According to DFT-PBE, ordered In0.2Ga0.8As (space group Imm2) (under biaxial strain of +2% in the (001) plane, other dimensions fixed) has a mean nearest-neighbour (NN) spacing of 2.538 angstrom, a shortest In nearest-neighbour distance of 2.658 angstrom and a first-shell In bond distance (max.) of 2.696 angstrom.